First-principles data

Q: What does DFT-PBEsol give for ZnNbF6 (#149)?
A: The lowest Γ-point phonon frequency excluding acoustic modes (imaginary reported as negative) is 107.2 cm⁻¹.